wolframite InTaO4 (P2/c) | mBEEF | harmonic mean of the directional hole effective masses: 2.085 m0 | optical transition energy (median): 8.164 eV
Ba2SrSn2O7 (I4/mmm), at 10 GPa | DFT (r2SCAN) (remark: doubtful) | harmonic mean of the directional hole effective masses: 2.451 m0
MgCdSe2 (P-4m2) | DFT-PBEsol | harmonic mean of the directional hole effective masses: 0.348 m0 | Hill-averaged shear modulus GH: 15.10 GPa | E_VRH: 41.17 GPa | stiffness matrix element C11: 75.59 GPa | stiffness matrix element C12: 31.44 GPa
Rb4IrO4 (C2/m) | DFT (r2SCAN) (remark: doubtful) | harmonic mean of the directional hole effective masses: 7.679 m0